Simulation summary

Formula, System, Theory, Remark, "QTAIM charge of F in the presence of the core hole, including the hole's charge [e]", Bader electron gain ΔN of the adsorbate in response to core ionization (overestimates the transferred charge)
hydroxylated anatase TiO₂ (001) facet with 4.7 singly coordinated OH groups per nm², "F atom (bonded to Xe, and to Ti of the surface) of intact adsorbed XeF2, θ = 0.78 nm⁻²", r2SCAN on r2SCAN+rVV10 geometries, "the real surface's full reconstruction is left out; at best metastable, as a reacted form is lower; less sure, as electrons probably drifted into a level that the hole pulls down", 0.00, 0.23